Crystal & System & Method & Remark & (+2/+1) charge transition level above the VBM of amorphous InGa$_{3}$Zn$_{2}$O$_{8}$ [eV] & (-1/-2) charge transition level above the VBM of amorphous InGa$_{3}$Zn$_{2}$O$_{8}$ [eV] \\
\hline
C_O near the a-HfO$_{2}$/a-InGa$_{3}$Zn$_{2}$O$_{8}$ interface & within non-crystalline InGa$_{3}$Zn$_{2}$O$_{8}$, 6.8 Å from interface no. 2 & TASK & one site in one model; a metastable level in HSE06; the glass itself may hold the carrier; includes a wider rearrangement of the stack; the same calculation in HSE06 missed its lab check & 2.68 & 1.80 \\